HSE06 on r2SCAN geometries run on amorphous InGaZnO4 of low density (4.75 g/cm³), In atom (neighbours O at 2.08, 2.08, 2.13, 2.15 and 2.52 Å; nearest metal Ga at 3.14 Å; 2.33 Å from the defect) at an O vacancy (charge +1; the missing O was bonded to 2 In and 1 Ga; nearest metals Ga at 1.7 Å, In at 2.3 Å, In at 2.3 Å, Ga at 3.3 Å and Zn at 3.3 Å) (remark: a learned potential made the glass; this form is never the stable one in HSE06) finished: local s spin magnetization inside the PAW sphere = 0.014 electrons, atomic p spin population (PAW sphere) = 0.004 electrons, local d spin magnetization in the PAW sphere = 0.001 electrons